First-principles data

K2HfTe3 (space group C2/m) was studied in DFT-r2SCAN, where its volume equals 35.2 Å³/atom.
Ba2SiTe4 (space group P21/m) was studied in DFT-r2SCAN, where its volume equals 38.2 Å³/atom.